Cs2KInCl6 (R-3) by GGA-PBEsol (remark: without LO-TO splitting) -> top optical phonon 277 cm⁻¹
KSrTlCl6 (P312) by r²SCAN (remark: without LO-TO splitting) -> top optical phonon 241 cm⁻¹